Calculated properties

formula & space group & method & remark & net magnetic moment [μB per atom] \\
\hline
CaTi$_2$O$_5$ & Pmmn, no. 59 & r2SCAN meta-GGA & - & 0.00 \\
MgNiO$_2$ & P4/mmm, no. 123 & HSE06 hybrid DFT & - & 0.00 \\
Y$_3$In$_5$O$_{12}$ & Ia$\bar{3}$d, no. 230 & HSE06 hybrid DFT & - & 0.00 \\
GeNbTe$_6$ & C2/m, no. 12 & r2SCAN+D4 & - & 0.00 \\
Hf$_6$CO$_2$ & P$\bar{3}$1m, no. 162 & r2SCAN meta-GGA & - & 0.00 \\
GeSiS$_3$ & P2$_1$/c, no. 14 & r2SCAN+rVV10 & - & 0.00 \\
Ti$_6$SiN$_4$ & Cmcm, no. 63 & r2SCAN meta-GGA & - & 0.00 \\
Pt$_6$Cu$_5$ & P1, no. 1 & r2SCAN meta-GGA & - & 0.00 \\
Hf$_3$Cu$_2$Ga$_3$ & Cmcm, no. 63 & r2SCAN meta-GGA & - & 0.00 \\
Ba$_2$Cu$_2$CoO$_2$S$_2$ & I4/mmm, no. 139 & r2SCAN meta-GGA & - & 0.00 \\
LaPdZn$_{11}$ & C2/m, no. 12 & r2SCAN meta-GGA & - & 0.00 \\
Th$_2$TiO$_6$ & P2$_1$2$_1$2$_1$, no. 19 & r2SCAN+U & - & 0.00 \\
RbBa7Sr8O16 & C2/m & r2SCAN0 & - & 0.03 \\
Ca$_2$NiC & P$\bar{6}$m2, no. 187 & r2SCAN meta-GGA & - & 0.07 \\
V$_5$Mn$_6$Ga & Immm, no. 71 & r2SCAN meta-GGA & - & 0.37 \\
CaLaGe$_2$ & Amm2, no. 38 & r2SCAN meta-GGA & - & 0.00 \\
Ba$_2$Ag$_3$In$_2$ & Cmcm, no. 63 & r2SCAN meta-GGA & - & 0.00 \\
Li$_2$HgSnSe$_4$ & I$\bar{4}$2m, no. 121 & r2SCAN+rVV10 & - & 0.00 \\
GdCo2Ge2 & I4/mmm & r2SCAN meta-GGA & - & 0.00 \\
Sc$_2$Mn$_4$Al$_3$C$_3$ & C2/c, no. 15 & r2SCAN+rVV10 & the magnetic order is undecided & 0.11 \\
Ti(CO3)2 & P21/c & r2SCAN+rVV10 & - & 0.00 \\
KNd$_2$CuS$_4$ & Cmcm, no. 63 & HSE06 hybrid DFT & 4f moments left out & 0.00 \\
Au(SeO3)Cl & P-1 & r2SCAN+rVV10 & - & 0.00 \\
RbPtAs & Cmcm, no. 63 & r2SCAN meta-GGA & - & 0.00 \\
Fe2Zn5 & C2/m & r2SCAN meta-GGA & - & 0.72 \\
Hf$_2$Ta$_3$Si$_4$ & P4$_1$2$_1$2, no. 92 & r2SCAN meta-GGA & - & 0.00 \\
TiVAl2 & P4/mmm & r2SCAN meta-GGA & - & 0.00 \\
Zr$_3$GeC$_2$ & P6$_3$/mmc, no. 194 & r2SCAN meta-GGA & - & 0.00 \\
SrMg$_5$Ge$_2$ & Immm, no. 71 & DFT-LDA & - & 0.00 \\
VPd$_6$Cd & P4/mmm, no. 123 & r2SCAN meta-GGA & - & 0.00 \\
AgIn$_2$AsSe$_2$ & I$\bar{4}$m2, no. 119 & HSE06 hybrid DFT & - & 0.00 \\
CoAs$_2$O$_6$ & P$\bar{3}$1m, no. 162 & HSE06 hybrid DFT & - & 0.00 \\